Calculated properties

When ordered K1.5Na0.5O [P42/mcm] is calculated with HSE06, the calculated smallest direct band-gap energy Eg,dir is 3.09 eV.